HSE06 run on MgLaAuGa [F-43m] finished: lowest optical phonon frequency at Γ (imaginary shown as negative) = 73.93 cm-1
PET-OMat-S (machine-learned potential) run on ScTe [P63/mmc], at 3 GPa finished: lowest optical phonon frequency at Γ (imaginary shown as negative) = 78.37 cm-1
HSE12s run on LaLuP2 [P4/mmm] finished: lowest optical phonon frequency at Γ (imaginary shown as negative) = 85.48 cm-1
vdW-DF2 run on TaAs [I41md], +1.5% shear, axes [001] and [110] finished: lowest optical phonon frequency at Γ (imaginary shown as negative) = 107.0 cm-1
r2SCAN run on BaSbO3 [R3], cell parameters taken from BaBiO3 finished: lowest optical phonon frequency at Γ (imaginary shown as negative) = -117.0 cm-1
HSE06 run on A15 Fe finished: lowest optical phonon frequency at Γ (imaginary shown as negative) = -81.74 cm-1
PET-OMat-S (machine-learned potential) run on Lu3C [Immm], cell parameters taken from Y3C finished: lowest optical phonon frequency at Γ (imaginary shown as negative) = 82.25 cm-1
PBEsol run on hexagonal InGaO3 [P63/mmc], +0.75% shear strain between [0001] and [11-20] finished: lowest optical phonon frequency at Γ (imaginary shown as negative) = 82.78 cm-1, average electronic part of the relative permittivity = 4.606, n_avg (long-wavelength limit, mean over directions) = 2.146
r2SCAN run on Ba4CdTe5 [I4/mmm], cell parameters taken from Ba4SrTe5 finished: lowest optical phonon frequency at Γ (imaginary shown as negative) = -86.17 cm-1
HSE06 run on GaVO4 [I41/a] (remark: doubtful: it relaxed to a cell whose proportions differ from the given one's by over 8%) finished: lowest optical phonon frequency at Γ (imaginary shown as negative) = 41.72 cm-1
r2SCAN run on NbVAu2 [P4/mmm] finished: lowest optical phonon frequency at Γ (imaginary shown as negative) = 76.01 cm-1
MACE-MPA-0 (machine-learned potential) run on Zr3Ir2NiZnAl2 [Amm2] finished: lowest optical phonon frequency at Γ (imaginary shown as negative) = 91.53 cm-1
r2SCAN run on PdAuPtSn2 [P3m1] finished: lowest optical phonon frequency at Γ (imaginary shown as negative) = 41.05 cm-1
PBEsol run on hcp Hf [P63/mmc], biaxial ε∥ = +0.5%, (10-10) plane finished: lowest optical phonon frequency at Γ (imaginary shown as negative) = 78.19 cm-1, electron-phonon coupling constant λ = 0.412, electron MFP at 300 K = 4.986 nm; vs measured: unstrained Hf (P63/mmc): electron–phonon coupling constant = 0.34 (by McMillan's formula, from Tc and Debye temperature, mu* = 0.13)
SevenNet-l3i5 (machine-learned potential) run on Zr2PdIn [P4/mmm] finished: lowest optical phonon frequency at Γ (imaginary shown as negative) = 60.51 cm-1
PBEsol run on Cu2GaBTe4 [I-4], +1% axial strain along [100] at fixed cross-section finished: lowest optical phonon frequency at Γ (imaginary shown as negative) = 59.47 cm-1